First-principles data

compound & space group & theory & result \\
\hline
ReCeK$_2$O$_6$ & P4mm, No. 99 & r²SCAN+U & first-neighbor distance r(Re–O) 1.73 Å; first-neighbor distance r(Ce–O) 2.19 Å; first-neighbor distance r(K–O) 2.89 Å \\
Ga$_3$PtLa$_3$ & C2/m, No. 12 & r²SCAN & first-neighbor distance r(Pt–Ga) 2.58 Å; d$_{NN}$(Ga–Ga) 2.59 Å; first-neighbor distance r(La–Pt) 3.16 Å; first-neighbor distance r(La–Ga) 3.18 Å \\
La$_3$O$_4$At & P4/mmm, No. 123 & r²SCAN & first-neighbor distance r(La–O) 2.31 Å; first-neighbor distance r(La–At) 3.86 Å \\
SnNi$_2$S$_3$ & P-3m1, No. 164 & r²SCAN & first-neighbor distance r(Ni–S) 2.23 Å; first-neighbor distance r(Sn–S) 2.73 Å \\
ZnNbTi$_2$ & I4/mmm, No. 139 & r²SCAN & first-neighbor distance r(Nb–Zn) 2.80 Å; d$_{NN}$(Ti–Ti) 2.80 Å \\
MoV$_2$ & C2/m, No. 12 & r²SCAN & d$_{NN}$(V–V) 2.56 Å; first-neighbor distance r(V–Mo) 2.59 Å \\
HfBe$_2$Ba$_2$O$_6$ & R-3m, No. 166 & r²SCAN & first-neighbor distance r(Be–O) 1.54 Å; first-neighbor distance r(Hf–O) 2.09 Å; first-neighbor distance r(Ba–O) 2.83 Å \\
Pd$_4$Sr$_2$GeSi$_3$ & P-4m2, No. 115 & r²SCAN & first-neighbor distance r(Pd–Si) 2.48 Å; first-neighbor distance r(Pd–Ge) 2.53 Å; first-neighbor distance r(Sr–Pd) 3.28 Å \\
ZrHfSeS$_5$ & Pm, No. 6 & r²SCAN+rVV10 & d$_{NN}$(S–S) 2.08 Å; first-neighbor distance r(Se–S) 2.22 Å; first-neighbor distance r(Hf–S) 2.58 Å; first-neighbor distance r(Zr–S) 2.60 Å \\
cubic perovskite rubidium lead trichloride & - & r²SCAN+rVV10 & first-neighbor distance r(Pb–Cl) 2.81 Å; first-neighbor distance r(Rb–Cl) 3.97 Å \\
GaLiF$_4$ & Cmmm, No. 65 & r²SCAN & first-neighbor distance r(Ga–F) 1.83 Å; first-neighbor distance r(Li–F) 1.98 Å \\
copper diselenide & C2/m, No. 12 & r²SCAN & d$_{NN}$(Se–Se) 2.35 Å; first-neighbor distance r(Cu–Se) 2.47 Å \\